First-principles data

When La2Ir4GeSi3 (P-4m2) is calculated with r2SCAN (remark: doubtful), the DOS near E_F (about ±0.2 eV) is 0.536 states/eV per atom. We ran LAK on In3Mn2Pt (P4/mmm) and found that its DOS near E_F (about ±0.2 eV) is 0.511 states/eV per atom, its spin polarisation in the vicinity of the Fermi level is -43.00 % and its maximum spin magnetic moment on a single atom is 3.834 μ_B. We ran TPSS on MoNb2Ti (P4/mmm) (uniaxially strained by +1% along [001]) and found that its DOS near E_F (about ±0.2 eV) is 1.331 states/eV per atom and its ⟨v_F⟩ is 3.855 10⁵ m/s. When Co2NiPd6 (Fmmm) (+1.5% (001) biaxial strain) is calculated with GAM, the DOS near E_F (about ±0.2 eV) is 1.194 states/eV per atom, the spin polarisation in the vicinity of the Fermi level is -76.52 % and the maximum spin magnetic moment on a single atom is 2.203 μ_B. When Al2Te5 (C2/m) (lattice parameters set to Tl2Te5 values) is calculated with mTASK, the DOS near E_F (about ±0.2 eV) is 0.412 states/eV per atom. When Co2Ge2NiRu (P3m1) (lattice parameters set to RuCo2NiSi2 values) is calculated with r2SCAN, the DOS near E_F (about ±0.2 eV) is 0.678 states/eV per atom, the spin polarisation in the vicinity of the Fermi level is -27.32 % and the maximum spin magnetic moment on a single atom is 0.965 μ_B. When CoNi3Sn2 (P-3m1) (-3.6% (0001) biaxial strain) is calculated with HSE06, the DOS near E_F (about ±0.2 eV) is 0.428 states/eV per atom, the strain energy is 48.26 meV per atom and the mean in-plane stress (negative in compression) is -16.52 GPa. When C15b Cu4MgSn is calculated with SCAN, the DOS near E_F (about ±0.2 eV) is 0.137 states/eV per atom. When Al2Co3Cu (P3m1) (external pressure of 1.5 GPa) is calculated with PBEsol, the DOS near E_F (about ±0.2 eV) is 0.960 states/eV per atom, the spin polarisation in the vicinity of the Fermi level is -49.50 % and the maximum spin magnetic moment on a single atom is 1.354 μ_B. When B2CrNb (Amm2) is calculated with SCAN, the DOS near E_F (about ±0.2 eV) is 0.506 states/eV per atom and the ⟨v_F⟩ is 3.920 10⁵ m/s. We ran LDA (VWN) on CuSiY (P4/nmm) (external pressure of 1.5 GPa) and found that its DOS near E_F (about ±0.2 eV) is 0.388 states/eV per atom. We ran rMS-RPBEl on NbZr2N (Immm) and found that its DOS near E_F (about ±0.2 eV) is 0.679 states/eV per atom and its ⟨v_F⟩ is 2.667 10⁵ m/s.